Calculated properties

When the gas-phase dissociative electron attachment e⁻ + MoO2(acac) → MoO(acac) + O⁻ (acac: acetylacetonato) is calculated with r²SCAN-D4//ωB97X-D3(BJ) (remark: not checked against measurements; a ground state's spin is unsure), the thermochemical threshold energy at 0 K is 5.20 eV.
We ran r²SCAN+rVV10 on Ho-doped m-Hf₀.₅Zr₀.₅O₂ (P21/c), 6.25 cat% Ho, with 1.56% compensating O vacancies (stress-free, Hf₁₅Zr₁₅Ho₂O₆₃ SQS supercell, one configuration) (remark: not checked against measurements) and found that its shortest edge of the pseudocubic cell is 5.147 Å, its middle edge of the pseudocubic cell is 5.209 Å and its longest edge of the pseudocubic cell is 5.309 Å.
We ran binary-encounter-Bethe (BEB) theory on Hartree-Fock orbitals with an ωB97M-V threshold on gaseous W(iPr)Cl5 (name: pentachloro(isopropyl)tungsten) (remark: not checked against measurements; Hartree-Fock's electronic state may differ from DFT's) and found that its total electron-impact ionization cross section at 10 eV is 0.0371 Å², its total electron-impact ionization cross section at 12 eV is 0.364 Å², its total electron-impact ionization cross section at 15 eV is 2.58 Å², its total electron-impact ionization cross section at 20 eV is 8.78 Å², its total electron-impact ionization cross section at 30 eV is 17.6 Å² and its total electron-impact ionization cross section at 50 eV is 25.0 Å².
When the reaction [C2H5O]* + MoO2Cl2 → Cl* + [C2H5O]MoO2Cl at a full inhibitor layer of ethanol (bound by EtOH + OH* → C2H5O* + H2O; 5.9 per nm²) on OH-terminated amorphous HfO₂ (6.7 OH nm⁻²) (1.19 nm² surface unit cell, gas-phase pressure of 10 Pa) is calculated with transition-state theory on optB88-vdW//r²SCAN+rVV10 (remark: not checked against measurements; from a constrained structure, not a true saddle; in the adsorbed product the ligand only bridges to the surface; one patch of a glass that a learned potential made; the constraint may raise the top; with estimated vibrations), the log10 of the reverse rate constant in s⁻¹ (400 °C) is 12.0.
When C-doped polar orthorhombic Hf₀.₅Zr₀.₅O₂ (Pca2₁) with C on 3.12% of cation sites (σ = 0, Zr₁₆Hf₁₅CO₆₄ SQS (one configuration), monodomain, direction 1 = longest axis, direction 3 = +P defined from the fluorite structure) is calculated with DFT-PBEsol (remark: not checked against measurements), the piezoelectric constant e33 is -1.09 C/m², the piezoelectric constant e31 is -1.37 C/m², the piezoelectric constant e32 is -1.36 C/m², the piezoelectric constant e15 is -0.23 C/m² and the piezoelectric constant e24 is 0.59 C/m².
When the reaction Ru(C2H5)Cp(CO)2* → Ru(cyclo[CCHCHCHCH])(C2H5)(CO)2* + H* on Ru(10-15) precovered with 8.9 NH per nm² (1.69 nm² surface supercell) is calculated with r²SCAN+rVV10//rev-vdW-DF2 (remark: the same calculation in rev-vdW-DF2 missed its lab check on clean surfaces' barriers), the activation barrier from the adsorbed reactant is 1.10 eV and the energy of the transition state relative to the gas-phase reactant is -0.95 eV.
When an O atom (bonded to 1 In, 1 Ga and 1 Zn; 1.76 Å from the defect) at interstitial H (charge +1; as a hydroxyl; nearest metals Zn at 2.3 Å, Ga at 2.5 Å, Zn at 2.6 Å, Ga at 2.7 Å and Zn at 3.4 Å) in glassy InGaZnO₄ is calculated with HSE06 on r²SCAN geometries (remark: such values missed their lab check; a learned potential made the glass), the quadrupole coupling C_Q of ¹⁷O is 4.24 MHz.
We ran HISS on an amorphous Al₂O₃ layer deposited on amorphous InGa₃Zn₂O₈ (the stack's interface 2) (remark: one small model of the interface; the same calculation in HSE06 missed its lab check) and found that its valence band offset (VBM of amorphous InGa3Zn2O8 less that of amorphous Al2O3) is -0.34 eV and its conduction band offset (CBM of amorphous Al2O3 less that of amorphous InGa3Zn2O8) is 3.03 eV.
We ran rev-vdW-DF2//r²SCAN+rVV10 on the etch step (*Ge)(*Si)SiCl2 + HCl(g) → (*Ge)SiCl3 + *SiH (HCl breaking the Si-Si back bond; once the site has reacted with 1 Cl2; Ge in place of one of the site's Si neighbours) on (2×1) Si(100) with one chlorine atom chemisorbed on each atom of the surface dimers (1.18 nm² supercell) (remark: not checked against measurements; includes the strain of a crowded layer) and found that its adsorption energy before reaction (negative if bound) is -0.16 eV and its reaction energy (from the separated reactants to the product) is -0.21 eV.
We ran r²SCAN-D4/SMD//B3LYP-D4 on the aqueous cleavage of the Si-O bond of Si(OH)3-OH by HCl (3 further explicit waters, etchant at 1 mol/L, its parts already together, associative path) (remark: this method missed its lab check) and found that its Gibbs energy barrier at 25 °C (largest rise from the reactants or any minimum reached first) is 80.1 kJ/mol and its log10 of the Eyring rate per bond in s⁻¹ (25 °C, 1 mol/L of preassociated etchant) is -1.2.
We ran rev-vdW-DF2//r²SCAN+rVV10 on AlCl3 adsorbed on fluorinated wurtzite ZnO(0001), with 5.6 bridging F per nm² (coverage 0.92 per nm², intact) (remark: not checked against measurements; partly dissociated, with a bond stretched by over 18%; the slab has an unscreened polarization field; at best metastable, as a reacted form is lower in r2SCAN+rVV10; a bond of the surface opens) and found that its adsorption energy (against half a free Al2Cl6 molecule) is -2.62 eV.
We ran DFT-HSE06 on Pt on Si's site in beta-Si3N4 (space group P63/m) (net spin 0 μB at charge 0 and 1 μB at charge -1) (remark: such barriers missed their lab check, and real ones can be far lower) and found that its classical capture barrier from the configuration-coordinate curves (hole capture at charge -1) is 1.02 eV and its Marcus capture barrier (hole capture at charge -1) is 0.51 eV.